Computed values

A Ga atom (neighbours O at 1.82, 1.82, 1.84 and 1.85 Å; nearest metal In at 2.79 Å) in reduced-density amorphous InGaZnO₄ (ρ = 4.75 g cm⁻³) (quenched sample no. 2, free of defects) was studied in HSE06 ΔSCF on r2SCAN geometries (remark: not checked against measurements; a learned potential made the glass), where its gallium 2p core-level binding energy minus its mean value in the film without defects equals -0.53 eV.